Calculated properties

The (11-20) surface of BaAuSn (P-6m2) (4.9 Å thin film) was studied in HSE06 hybrid DFT (remark: doubtful: it includes the strain energy of another functional's geometry), where its surface energy equals 0.60 J/m².

Within HISS, InGa3BP5 (R3m) is found to have a mean electron mass of 0.23 electron masses.